Simulation summary

[DFT (r2SCAN)] La₂CoMnO₆ (C2/m): ρ = 6.94 g/cm3, formation energy with respect to competing phases = -22 meV atom⁻¹, cohesive energy per atom = 6.11 eV per atom
[r2SCAN+rVV10] gamma-CuI (F-43m): ρ = 5.91 g/cm3, cohesive energy per atom = 2.96 eV per atom [measured: density 5.63 g/cm³ (marshite), cohesive energy 2.65 eV per atom]
[DFT (r2SCAN)] Sc6SbSe4 (C2/m): ρ = 4.79 g/cm3, formation energy with respect to competing phases = 111 meV atom⁻¹, cohesive energy per atom = 4.82 eV per atom, density of states at the Fermi energy = 0.50 per eV per atom
[DFT (r2SCAN)] Sc3RuAg2 (Cmmm): ρ = 6.71 g/cm3, formation energy with respect to competing phases = 29 meV atom⁻¹, cohesive energy per atom = 4.42 eV per atom, density of states at the Fermi energy = 0.64 per eV per atom